{"compound": "Al6 Co2 Ni3 Rh1", "space_group": "P4mm", "system": "Pd(Rh) center, 1 in every 4 substituted", "method": "BEEF-vdW", "remark": "doubtful", "total spin magnetic moment of the cell [μ_B]": 0.199}
{"compound": "Cr2 W1", "space_group": "Fd-3m", "system": "Ti(Cr) center, 1 in every 16 substituted", "method": "r2SCAN meta-GGA", "unit cell dimension a [Å]": 6.796, "mean dopant–neighbour distance over the 6 closest atoms [Å]": 2.475, "lattice volume change on a per-atom basis [%]": 1.426}
{"compound": "Au3 Pd8", "system": "(100)-oriented film, thickness ≈ 8 Å, indexed as {510} in the underlying cubic cell", "method": "DFT (PBEsol)", "work function φ [eV]": 5.1}
{"compound": "Hf1 Pt8", "space_group": "I4/mmm", "system": "O(i)^{0} center, Pt-rich case, periodic cell with 27 atoms", "method": "HSE06 hybrid DFT", "remark": "doubtful: it includes the strain energy of another functional's geometry", "E_form [eV]": 2.1}
{"compound": "La8 P1 Sn5", "space_group": "I-4", "system": "Sb(Sn) center (site 1 of 2), 1 in every 10 substituted", "method": "mBEEF", "remark": "doubtful: it includes the strain energy of another functional's geometry", "substitutional energy [eV]": -0.8}
{"compound": "Fe1 N2 Sr1", "space_group": "P21/c", "method": "r2SCAN meta-GGA", "unit cell dimension a [Å]": 5.950, "lattice constant b [Å]": 7.759, "c-axis lattice parameter [Å]": 5.440, "density [g/cm³]": 5.017, "mean nearest-neighbour (NN) spacing [Å]": 1.960, "β (conventional cell) [°]": 115.3}
{"compound": "orthorhombic IrTa", "space_group": "Pmma", "system": "substitutional bismuth impurity at the iridium site (site 2 of 2), 1 of 12 replaced", "method": "r2SCAN+SOC", "remark": "doubtful: it includes the strain energy of another functional's geometry", "substitutional energy [eV]": 3.6}
{"compound": "SrPt4Ge12", "space_group": "Im-3", "system": "Au substituting for Pt, 25% Au", "method": "r2SCAN meta-GGA", "remark": "doubtful: the average over energy may be far from the value at the Fermi level itself, and can even change the other way", "electronic density of states near the Fermi level (within about 0.4 eV) [states/eV per atom]": 0.439}